First-principles data

vacant O site with NH introduced, near the interface of amorphous HfO2 on amorphous InGa3Zn2O8, a-InGa3Zn2O8 side of interface 1, d = 0.7 Å | r2SCAN meta-GGA (remark: one site in one model; shallow levels aren't counted; the passivant doesn't stay bonded at the defect; includes a wider rearrangement of the stack) | q(E_F = E_VBM), a-InGa3Zn2O8 4 e | q at E_F = E_CBM of amorphous InGa3Zn2O8 0.00 e
hydrogen interstitial close to the amorphous Al2O3/amorphous InGa3Zn2O8 interface, on the a-InGa3Zn2O8 side, 0.6 Å from interface 1, bonds: 1 O at charge +1, 1 Zn at charge -1 | TASK (remark: one site in one model; shallow levels aren't counted) | q(E_F = E_VBM), a-InGa3Zn2O8 1 e | q at E_F = E_CBM of amorphous InGa3Zn2O8 -1 e